First-principles data

Compound & Symmetry & Theory & Result \\
\hline
AcMg2PdSi & I4/mmm, No. 139 & r²SCAN & crystal density 6.12 g cm⁻³; energy relative to the most stable decomposition products 38 meV atom⁻¹; cohesive energy of the solid 3.73 eV atom⁻¹; total density of states (TDOS) at EF 0.33 per eV per atom \\
CaLu3N2O2 & R-3m, No. 166 & PBE & crystal density 9.62 g cm⁻³; energy relative to the most stable decomposition products -5 meV atom⁻¹; cohesive energy of the solid 6.26 eV atom⁻¹; total density of states (TDOS) at EF 0.13 per eV per atom \\
NiSiTh & I41md, No. 109 & r2SCAN+rVV10 & crystal density 9.17 g cm⁻³; energy relative to the most stable decomposition products -31 meV atom⁻¹; cohesive energy of the solid 6.19 eV atom⁻¹ \\
AlHV3 & Pm-3m, No. 221 & r2SCAN+rVV10 & crystal density 5.34 g cm⁻³; cohesive energy of the solid 4.43 eV atom⁻¹; total density of states (TDOS) at EF 0.80 per eV per atom \\